Within ωB97M-V/SMD//B3LYP-D4, the cleavage of the B–O bond in the borosilicate glass model cluster B(OH)2–OSi(OH)3 by aqueous HF in the presence of H3O⁺ (explicit solvation +3 H2O, 1 M etchant, components pre-bound, second alternative to the lowest path located, associative (addition first)) (remark: this method missed its lab check) is found to have a ΔG‡ at 25 °C (maximum rise in G from the reactants or any prior minimum) of 46.7 kJ mol⁻¹. Within PBE0-D3(BJ)/SMD//B3LYP-D4, the reaction of NH3 with In(OH)2(H2O)–OIn(OH)2(H2O) (model compound for In2O3) that cleaves the In–O linkage in aqueous solution (3 additional explicit water molecules, 1 M etchant, alternative to the lowest pathway found, incoming group binds to the metal first) (remark: this method missed its lab check; the metal has fewer neighbors than in many solids, so may react far more easily than its film; the metal may hold too few waters; ωB97M-V's barriers on metals are below measured ones; forms with a further bridge, which can be much lower, were left out) is found to have a ΔG‡ at 25 °C (maximum rise in G from the reactants or any prior minimum) of 42.0 kJ mol⁻¹. the reaction of the HF2⁻ anion with Si(OH)2F–OSi(OH)3 (model compound for SiO2) that cleaves the Si–O linkage in water (1 additional explicit water molecule(s), etchant 1 mol/L, associative pathway) was studied in DLPNO-CCSD(T)/CBS//B3LYP-D4 plus ωB97M-V/SMD solvation (remark: this method missed its lab check; with so few waters the barrier may be far off), where its ΔG‡ at 25 °C (maximum rise in G from the reactants or any prior minimum) equals 38.6 kJ mol⁻¹ and its log10 of the Eyring rate constant per bond (s⁻¹) at 25 °C and 1 M etchant equals 6.0. the aqueous-phase reaction Si(C6H5)(OH)2-OSiH3 + H3PO4 breaking the Si-O bond (cluster model of a low-k film or silane monolayer) (3 added explicit waters, c(etchant) = 1 mol/L, associative path instead of the lowest path located) was studied in ωB97M-V/SMD//B3LYP-D4 (remark: this method missed its lab check), where its ΔG‡ at 25 °C (maximum rise in G from the reactants or any prior minimum) equals 80.9 kJ mol⁻¹. the reaction of H3PO4 with HfF3–OHf(OH)3 (model compound for HfO2) that cleaves the Hf–O linkage in aqueous solution (3 additional explicit water molecules, 1 M etchant, alternative to the lowest pathway found, incoming group binds to the metal first) was studied in ωB97M-V/C-PCM//B3LYP-D4 (remark: this method missed its lab check; the metal has fewer neighbors than in many solids, so may react far more easily than its film; the metal may hold too few waters; ωB97M-V's barriers on metals are below measured ones; forms with a further bridge, which can be much lower, were left out), where its ΔG‡ at 25 °C (maximum rise in G from the reactants or any prior minimum) equals 66.7 kJ mol⁻¹. the Si(GeH3)3-H + H2O2 reaction (aqueous Si-H oxidation, cluster model of SiGe) (explicit solvation by 3 further H2O, 1 mol/L etchant, a pathway other than the lowest identified, oxidation proceeding in one step) was studied in ωB97M-V/C-PCM//B3LYP-D4 (remark: this method missed its lab check), where its ΔG‡ at 25 °C (maximum rise in G from the reactants or any prior minimum) equals 159.9 kJ mol⁻¹. Within LC-ωPBE-D3(BJ)/SMD//B3LYP-D4, the reaction of H3PO4 with Ge(OH)3–OGe(OH)3 (model compound for GeO2) that cleaves the Ge–O linkage in aqueous solution (6 added explicit waters, c(etchant) = 1 mol/L, associative path instead of the lowest path located) (remark: this method missed its lab check; rough, as a constrained structure stands in for a saddle) is found to have a ΔG‡ at 25 °C (maximum rise in G from the reactants or any prior minimum) of 49.0 kJ mol⁻¹. Within PBE0-D3(BJ)/SMD//B3LYP-D4, the aqueous-phase attack of the HF2⁻ ion that cleaves the Si–N bond of Si(NH2)2(OH)-NHSiH3 (a cluster representing silicon nitride) (4 added explicit waters, c(etchant) = 1 mol/L, associative path instead of the lowest path located) (remark: this method missed its lab check; ωB97M-V's Si-N barriers are far below those from measured etch rates) is found to have a ΔG‡ at 25 °C (maximum rise in G from the reactants or any prior minimum) of 84.0 kJ mol⁻¹. Within ωB97M-V/SMD//B3LYP-D4, the aqueous cleavage of the Ge-Si bond of Ge(OH)2-Si on an edge of a ten-atom cage cut from silicon and capped with H, as on a (100) face, with Si elsewhere (a cluster model of SiGe) by water (3 additional explicit water molecules, pure water, associative pathway, not the lowest one found) (remark: this method missed its lab check; ωB97M-V's barriers for Ge and SiGe are far above those from measured etch rates) is found to have a ΔG‡ at 25 °C (maximum rise in G from the reactants or any prior minimum) of 132.9 kJ mol⁻¹. aqueous-phase rupture of the Si-H bond of the Si model Si(SiH3)(OH)2-H by F⁻ accompanied by NH4⁺ (1 M pre-complexed etchant, +3 explicit H2O, associative route) was studied in DLPNO-CCSD(T)/CBS//B3LYP-D4 plus ωB97M-V/SMD solvation (remark: this method missed its lab check), where its ΔG‡ at 25 °C (maximum rise in G from the reactants or any prior minimum) equals 69.8 kJ mol⁻¹ and its log10 of the per-bond transition state theory rate in s⁻¹ at 25 °C with 1 M preformed etchant complex equals 0.6. Si–N bond rupture upon H3PO4 attack on the silicon nitride model compound SiF3-N(SiH3)2 in aqueous media (6 extra explicit H2O, [etchant] = 1 M, associative pathway) was studied in PBE0-D3(BJ)/SMD//B3LYP-D4 (remark: this method missed its lab check; ωB97M-V's Si-N barriers are far below those from measured etch rates), where its ΔG‡ at 25 °C (maximum rise in G from the reactants or any prior minimum) equals 38.3 kJ mol⁻¹ and its log10 of the Eyring rate constant per bond (s⁻¹) at 25 °C and 1 M etchant equals 6.1. Within ωB97M-V/C-PCM//B3LYP-D4, the aqueous oxidation of the Ge-Si bond of Ge(OH)F2-SiH3 (a cluster model of SiGe) by HO2⁻ (3 further explicit waters, etchant at 1 mol/L, an alternative to the lowest path found, multistep oxidation) (remark: this method missed its lab check; rough, as a constrained structure stands in for a saddle; ωB97M-V's barriers for Ge and SiGe are far above those from measured etch rates) is found to have a ΔG‡ at 25 °C (maximum rise in G from the reactants or any prior minimum) of 92.9 kJ mol⁻¹. the aqueous-phase oxidation by the ClO⁻ anion of the Si-Si bond in Si(OH)F-Si on a silicon (100) surface modeled by an edge of a ten-atom silicon cage with H termination (explicit solvation by 3 further H2O, 1 mol/L etchant, a pathway other than the lowest identified, oxidation proceeding in one step) was studied in ωB97M-V/C-PCM//B3LYP-D4 (remark: this method missed its lab check; only the oxidant's O transfer was searched, and its Cl transfer may be much faster), where its ΔG‡ at 25 °C (maximum rise in G from the reactants or any prior minimum) equals 31.8 kJ mol⁻¹. Within LC-ωPBE-D3(BJ)/SMD//B3LYP-D4, the wet chemical oxidation of the Ge-Si bond in SiGe (cluster model Ge(SiH3)F2-SiH3) by HO2⁻ in water (3 further explicit waters, etchant at 1 mol/L, a second alternative to the lowest path found, multistep oxidation) (remark: this method missed its lab check; rough, as a constrained structure stands in for a saddle; ωB97M-V's barriers for Ge and SiGe are far above those from measured etch rates) is found to have a ΔG‡ at 25 °C (maximum rise in G from the reactants or any prior minimum) of 78.9 kJ mol⁻¹. Within ωB97M-V/SMD//B3LYP-D4, the reaction of HF with GeH2(SiH3)–SiH3 (model compound for SiGe) that cleaves the Ge–Si linkage in aqueous solution (no extra explicit waters, [etchant] = 1 mol/L, direct path with no adduct formed) (remark: this method missed its lab check; ωB97M-V's barriers for Ge and SiGe are far above those from measured etch rates) is found to have a ΔG‡ at 25 °C (maximum rise in G from the reactants or any prior minimum) of 195.7 kJ mol⁻¹, a log10 of the Eyring rate constant per bond (s⁻¹) at 25 °C and 1 M etchant of -21.5 and a log10 of the bimolecular Eyring rate constant per bond (L mol⁻¹ s⁻¹, 25 °C, dilute limit) of -21.5. the aqueous reaction of the HF2⁻ ion with TiF3–OSi(OH)3 (a molecular model of titanium silicate) to cleave the Ti–O linkage (3 additional explicit water molecules, 1 M etchant, pathway in which the metal first binds the incoming group) was studied in LC-ωPBE-D3(BJ)/SMD//B3LYP-D4 (remark: this method missed its lab check; the metal has fewer neighbors than in many solids, so may react far more easily than its film; the metal may hold too few waters; ωB97M-V's barriers on metals are below measured ones; forms with a further bridge, which can be much lower, were left out), where its ΔG‡ at 25 °C (maximum rise in G from the reactants or any prior minimum) equals 34.1 kJ mol⁻¹ and its log10 of the Eyring rate constant per bond (s⁻¹) at 25 °C and 1 M etchant equals 6.8. the reaction of the H2PO4⁻ anion with Si(CH3)(NH2)2–NHSiH3 (model compound for SiCN) that cleaves the Si–N linkage in water (3 extra explicit H2O, [etchant] = 1 M, associative pathway) was studied in LC-ωPBE-D3(BJ)/SMD//B3LYP-D4 (remark: this method missed its lab check; probably overstates the barrier, as another protonated group would leave first; ωB97M-V's Si-N barriers are far below those from measured etch rates), where its activation free energy at 25 °C (largest rise from the reactants or any earlier minimum, on or off the pathway) equals 42.9 kJ mol⁻¹ and its log10 of the Eyring rate constant per bond (s⁻¹) at 25 °C and 1 M etchant equals 5.3. Within ωB97M-V/SMD//B3LYP-D4, the aqueous cleavage of the In-O bond of In(OH)2(H2O)-OZn(OH)(H2O)2 (a cluster model of an oxide of In, Ga, Zn or Sn, such as IGZO or ITO) by HF (3 additional explicit water molecules, 1 M etchant, alternative to the lowest pathway found, incoming group binds to the metal first) (remark: this method missed its lab check; the metal has fewer neighbors than in many solids, so may react far more easily than its film; the metal may hold too few waters; ωB97M-V's barriers on metals are below measured ones; forms with a further bridge, which can be much lower, were left out) is found to have a ΔG‡ at 25 °C (maximum rise in G from the reactants or any prior minimum) of 42.2 kJ mol⁻¹. Within ωB97M-V/C-PCM//B3LYP-D4, H3PO4-promoted hydrolysis of the Si-O linkage of Si(OH)3-OH in water (1 M etchant plus 3 more explicit water molecules, associative channel, second alternative to the lowest channel identified) (remark: this method missed its lab check) is found to have a ΔG‡ at 25 °C (maximum rise in G from the reactants or any prior minimum) of 94.2 kJ mol⁻¹. the aqueous-phase oxidation of Cd(OH)(H2O)2-TeH (a model cluster for CdTe) with H2O2 at the Cd-Te bond (3 further explicit waters, etchant at 1 mol/L, a second alternative to the lowest path found, multistep oxidation) was studied in PBE0-D3(BJ)/SMD//B3LYP-D4 (remark: this method missed its lab check; rough, as a constrained structure stands in for a saddle; the metal has fewer neighbors than in many solids, so may react far more easily than its film; the metal may hold too few waters; ωB97M-V's barriers on metals are below measured ones), where its ΔG‡ at 25 °C (maximum rise in G from the reactants or any prior minimum) equals 94.6 kJ mol⁻¹. Within ωB97M-V/C-PCM//B3LYP-D4, the reaction of the NH2O⁻ anion with Ge(SiH3)2(OH)–SiH3 (model compound for SiGe) that cleaves the Ge–Si linkage in water (3 extra explicit H2O, [etchant] = 1 M, associative pathway) (remark: this method missed its lab check; ωB97M-V's barriers for Ge and SiGe are far above those from measured etch rates) is found to have a ΔG‡ at 25 °C (maximum rise in G from the reactants or any prior minimum) of 80.9 kJ mol⁻¹ and a log10 of the Eyring rate constant per bond (s⁻¹) at 25 °C and 1 M etchant of -1.4. Within ωB97M-V/SMD//B3LYP-D4, Si–N bond rupture upon HF attack on the silicon nitride model compound SiF3-NHSi(NH2)3 in aqueous media (3 extra explicit H2O, [etchant] = 1 M, associative pathway) (remark: this method missed its lab check; another path, with a much lower barrier, may be taken instead; ωB97M-V's Si-N barriers are far below those from measured etch rates) is found to have a ΔG‡ at 25 °C (maximum rise in G from the reactants or any prior minimum) of 49.6 kJ mol⁻¹ and a log10 of the Eyring rate constant per bond (s⁻¹) at 25 °C and 1 M etchant of 4.1. the aqueous cleavage of the Si-O bond of Si(NH2)2(OH)-OSiH3 (a cluster model of silicon oxynitride) by HO2⁻ (keeping its O-O bond) (3 extra explicit H2O, [etchant] = 1 M, associative pathway) was studied in ωB97M-V/SMD//B3LYP-D4 (remark: this method missed its lab check; probably overstates the barrier, as another protonated group would leave first), where its activation free energy at 25 °C (largest rise from the reactants or any earlier minimum, on or off the pathway) equals 59.9 kJ mol⁻¹, its log10 of the Eyring rate constant per bond (s⁻¹) at 25 °C and 1 M etchant equals 2.3 and its log10 of the bimolecular Eyring rate constant per bond (L mol⁻¹ s⁻¹, 25 °C, dilute limit) equals 4.3. Within ωB97M-V/C-PCM//B3LYP-D4, Si–Ge bond scission in aqueous SiH(GeH3)2-GeH3, a molecular model of SiGe, by H2O with the aid of H3PO4 (3 additional explicit water molecules, 1 M etchant, direct pathway without adduct formation) (remark: this method missed its lab check; ωB97M-V's barriers for Ge and SiGe are far above those from measured etch rates) is found to have a ΔG‡ at 25 °C (maximum rise in G from the reactants or any prior minimum) of 139.5 kJ mol⁻¹ and a log10 of the Eyring rate constant per bond (s⁻¹) at 25 °C and 1 M etchant of -11.6.